## Y<sub>3</sub>Tl<sub>3</sub>S<sub>3</sub>TeSe<sub>2</sub> in Cm
r2SCAN results
mean distance from Y to its 6 nearest neighbours: 2.855 Å

## CdZn<sub>5</sub>SSe<sub>5</sub> in Cm
PBEsol results
calculated band gap: 1.15 eV

## ZrTiV<sub>4</sub>Mo<sub>6</sub> in C2/m
HSE06 results
density of states within about 0.4 eV of the Fermi level: 0.812 states/eV per atom
highest zone-centre vibration of the computed cell: 290.4 cm⁻¹
energy of mixing from TiV2Mo3 and ZrV2Mo3 in the Cmmm structure: 7.594 meV/atom

## ZrPd<sub>2</sub>O<sub>6</sub> in P-31m, +0.5% [1-100] uniaxial strain
r2SCAN results
lowest optical phonon at the zone centre (negative if imaginary): 195.3 cm⁻¹
mean electronic relative permittivity: 8.778
long-wavelength refractive index (mean over directions): 2.963

## Sr2RuAlO6 in Fm-3m
HSE12s results
remark: not the ground state
magnetic moment: 0.30 μB per atom

## In<sub>3</sub>GaBNP<sub>4</sub> in Cm
HSE06 results
volume: 19.1 Å³ per atom

## TiIr<sub>7</sub> in Fm-3m
MS-B86bl results
volume: 14.0 Å³ per atom

## YSeH in P6<sub>3</sub>/mmc
PBEsol results
volume: 16.1 Å³ per atom

## Sr<sub>2</sub>MnSnO<sub>6</sub> in I4/m, -2.4% isotropic strain within the (001) plane
AK13 results
largest spin moment on one atom: 2.879 μB

## Ta<sub>2</sub>V<sub>3</sub>Al in R-3m
r2SCAN results
volume: 15.1 Å³ per atom

## PtPdAgIn in Pmmm
SCAN results
volume: 16.3 Å³ per atom

## Pb<sub>4</sub>SnTe<sub>5</sub> in R-3m, -3% isotropic strain within the (0001) plane
r2SCAN+rVV10 results
energy relative to the unstrained cell: 13.16 meV/atom
mean in-plane stress, positive in tension: -2.119 GPa